a mean-field microkinetic model on rev-vdW-DF2 (worse than guessing on published processes) predicts that thermal-mode ALD of MoSi2, step 1 Mo(CO)6, step 2 SiCl4, step 3 H2, on the Si-terminated tetragonal MoSi2(112) growth surface (doses: 10 Pa for 2 s then 100 Pa for 10 s then 100 Pa for 10 s, with 5 s purges) (remark: this model missed its lab check; the model has no sink for the precursor's carbon, so any that stays limits growth; no growth of MoSi2; that may be false, as this functional puts deposition too far uphill) has a net growth per cycle (GPC) of Mo at 100 °C of 0.00 atoms/nm², a net growth per cycle (GPC) of Si at 100 °C of 0.00 atoms/nm², a net growth per cycle (GPC) of Mo at 200 °C of 0.00 atoms/nm² and a net growth per cycle (GPC) of Si at 200 °C of 0.00 atoms/nm².